## InGaZnO4 in a low-density amorphous state at 4.75 g/cm³, O atom (bonded to 1 In, 1 Ga and 1 Zn; 3.59 Å from the defect) at interstitial H (charge +1; as a hydroxyl; nearest metals Zn at 2.4 Å, Zn at 2.4 Å, Ga at 2.7 Å, In at 2.9 Å and Zn at 3.4 Å)
HSE06 on r2SCAN geometries results
remark: such values missed their lab check; a learned potential made the glass
C_Q(¹⁷O): 4.55 MHz